Crystal	System	Functional	Bader partial charge on the reacting Mo atom in the transition-state structure [e]	Bader partial charge on the reacting C atom in the transition-state structure [e]	Bader partial charge on the reacting H atom in the transition-state structure [e]
clean Mo(110)	reaction SiMe2(C2H4CF3)(NMe2) → C7H15F3NSi* + H* (by C-H scission; SiMe2(C2H4CF3)(NMe2) = (dimethylamino)dimethyl(3,3,3-trifluoropropyl)silane), 1.12 nm² surface unit cell	r²SCAN+rVV10	0.23	-1.03	-0.17